Within LDA, BaGe2Si2 [P-3m1] is found to have a D(E) averaged from about 0.2 eV below to about 0.2 eV above E_F of 0.275 states/eV per atom. Ti2Rh [I4/mmm] (+1% (100) biaxial strain, out-of-plane dimension fixed) was studied in PBEsol, where its min. optical phonon freq. at Γ (imag. as negative) equals 169.4 cm-1.